{"formula": "In1 Na3 Sb2", "sg": "P2₁/c", "case": "germanium dopant on an antimony site (site 3 of 4), 1 out of 16", "xc": "HSE06", "remark": "doubtful", "calculated widest gap near the Fermi level [eV]": 0.309, "net spin moment of the cell [μB]": 1, "largest spin moment on one atom [μB]": 0.324}
{"formula": "GaBPSb", "sg": "P3m1", "case": "neutral Ga interstitial, 36-atom cell", "xc": "PBEsol+D3", "calculated widest gap near the Fermi level [eV]": 0.474, "calculated gap between filled and empty levels [eV]": 0.000}